| crystal | space group | system | theory | remark | result |
|---|---|---|---|---|---|
| H2F3⁻ attack in water that opens the Si(OH)2O(SiH2O) ring (a cluster mimicking strained SiO2) at the Si–O bond of Si(OH)2-O | - | 3 extra explicit H2O, [etchant] = 1 M, associative pathway | B3LYP-D4/C-PCM | this method missed its lab check | Gibbs energy change at 25 °C on going from the structure at the foot of the ωB97M-V barrier to the one at its top 21.6 kJ mol⁻¹ |
| amorphous In-Ga-Zn-O (In:Ga:Zn = 2:3:1) | - | O atom (bonded to 1 Ga and 2 Zn; 3.57 Å from the defect) at an O vacancy holding one H (charge -1; as H on metal; the missing O was bonded to 2 In and 1 Ga; nearest metals In at 1.6 Å, Ga at 2.4 Å, In at 2.4 Å, Ga at 2.8 Å and Zn at 3.1 Å) | LAK on r2SCAN geometries | such values missed their lab check; a learned potential made the glass; metals trap two of the electrons, and in HSE06 such forms are almost never as stable as charge +1 | ¹⁷O quadrupole coupling constant (C_Q) 4.26 MHz |
| a single Cr adatom at a B step (with a triangular microfacet) of Ag(111) | - | - | r2SCAN+rVV10 | - | adatom energy at the step bottom relative to the terrace -0.594 eV |
| ordered Hf0.5Zr0.5O2 | P2_1, monoclinic | point defect Zn_Zr, atomically ordered alloy | G0W0@r2SCAN + r2SCAN relaxation energies | the host's gap may be too narrow; the carriers probably lie mostly on the host's atoms; not converged with the cell's size; not checked against measurements | ε(0/2-) − E_v 1.24 eV |
| 3-layer stack of WSi2N4 in AbBcBbA BcCaCcB CbBaBbC stacking | - | site letters run upward through the stack, cations lowercase and anions uppercase | rev-vdW-DF2 | not checked against measurements; this method probably binds layers somewhat too strongly | E_b per interface 24.84 meV/Å^2 |
| β-Si3N4(0001) with NH2 and NH coverages of 6.0 and 6.0 nm⁻² | - | band of the twist of CH2 bonded to two C (mixed with the rock of CH3 bonded to C; bend of CH bonded to two C and Ru; one mode per cell) at the reacting site after the step N-H* + Ru(EtCp)(dmpd) → N-Ru(EtCp)* + Hdmpd (dmpd = 2,4-dimethylpentadienyl), 1.5 nm² per periodic cell | r2SCAN+rVV10 | the product may have lower forms | portion of the band attributable to the stated motion 50 % |
| dissociation of adsorbed HCOOH into adsorbed HCO and OH on Rh(111) with 1.9 cyclopentadienyl (Cp) per nm² already adsorbed | - | slab cell with a surface area of 1.57 nm² | harmonic transition-state theory on RPBE//rev-vdW-DF2 | - | base-10 logarithm of the per-site reverse rate constant in s⁻¹ at 300 °C and unit coverages 8.2 |
| amorphous In-Ga oxide (In:Ga = 3:1) | - | O atom (bonded to 3 In and 1 Ga at 1.94 to 2.29 Å), defect-free, quenched sample 6 | r2SCAN with semicore states | such values missed their lab check; a learned potential made the glass | ¹⁷O quadrupole coupling constant (C_Q) -1.59 MHz |
| clean GaP(110) | - | reaction Si (adatom) + Ga (top layer) → Si (top layer) + Ga (adatom) (an adatom's exchange into the top layer), 1.25 nm² cell | rev-vdW-DF2//r2SCAN+rVV10 | not checked against measurements | E_a,fwd, largest local-minimum-to-saddle rise 0.55 eV; reverse activation energy, taken as the largest rise from a minimum to a saddle point 1.64 eV |
| WHBr4 + AlH3 → WH2Br3 + AlH2Br (gas-phase ligand exchange) | - | - | ωB97X-D3(BJ) | - | length of the reacting W–Br bond in the first reactant 2.42 Å; first-reactant Mayer bond order for the W–Br bond that undergoes reaction 1.16; atomic charge of W in the first reactant from Hirshfeld population analysis 0.38 e; internuclear distance of the reacting Al–H bond in the second reactant 1.59 Å; MBO(Al–H) for the reacting bond in the second reactant 0.95; aluminum partial charge in reactant 2 (Hirshfeld scheme) 0.49 e |
| 2H-aluminium nitride | - | Be_Al–Si_Al pair, charge +1, spin 1/2, about Cs symmetry, nucleus: Al with 4 N at 1.87 to 1.90 Å, 1.89 Å from the atom with the most spin, mean of 2 alike | HSE06 | the isotropic part lacks core polarization | ²⁷Al isotropic hyperfine coupling constant -27.3 MHz; axial part b of the aluminum-27 hyperfine interaction (A∥ = A_iso + 2b) 1.02 MHz |
| InGaZnO4 (indium gallium zinc oxide) | P2/m, monoclinic | Hf_In–Li_Zn pair, Ga and Zn ordered in rows, charge +1, spin 1/2, on the In site with 6 O at a mean 2.19 Å, about C1 symmetry, nucleus: Zn with 4 O at 1.93 to 1.98 Å, 2.52 Å from the atom with the most spin | PBEsol on HSE06 geometries | the isotropic part lacks core polarization | ⁶⁷Zn Fermi contact parameter a -11.1 MHz; ⁶⁷Zn dipolar hyperfine coupling T (A∥ = a_iso + 2T) 3.41 MHz |